Simulation summary

Sc₂ZrGaN (P4/mmm, No. 123)
functional: r²SCAN
electrons per atom (filled shells, Sc 3d): 1.8
band centre from the Fermi level (filled shells, Sc 3d): -2.42 eV
electrons per atom (filled shells, Zr 4d): 2.9
band centre from the Fermi level (filled shells, Zr 4d): -2.48 eV
electrons per atom (filled shells, Ga 4s): 1.2
band centre from the Fermi level (filled shells, Ga 4s): -6.97 eV